Formula & System & Functional & Remark & Lowest segregation energy relative to the same kind of site in bulk TiSi$_2$ (negative if bound) [eV] \\
\hline
H (interstitial) at the C54-TiSi$_2$ (011) twin GB & coverage of 0.88 solute atoms per nm², with c the longest axis and a the shortest & r²SCAN & not checked against measurements & -0.45 \\